First-principles data

tetragonal HgLiNaTe2 (P-4m2, tetragonal) by AM05 → Debye characteristic temperature from elastic data 152.1 K
cubic Co3Mn (Pm-3m, cubic) by PBEsol → Debye characteristic temperature from elastic data 630.2 K
monoclinic Mo3WN4 (C2/m, monoclinic) by PBE → Debye characteristic temperature from elastic data 697.8 K
orthorhombic Al3PSb2 (Imm2, orthorhombic), same cell size and shape as Ga3PSb2 by LDA → Debye characteristic temperature from elastic data 347.7 K
orthorhombic NbTaN2 (Pmm2, orthorhombic) by PBE → Debye characteristic temperature from elastic data 662.3 K
lonsdaleite (carbon) (P63/mmc, hexagonal) by PBE → Debye characteristic temperature from elastic data 2223 K [experiment: C (diamond, Fd-3m): Debye temperature = 1860 K (approximate)]
La2YLuO6 (P3m1) by PBEsol → Debye characteristic temperature from elastic data 318.0 K
wurtzite gallium monophosphide by PBEsol → Debye characteristic temperature from elastic data 421.4 K [experiment: GaP (F-43m): Debye temperature = 446 K (300 K)]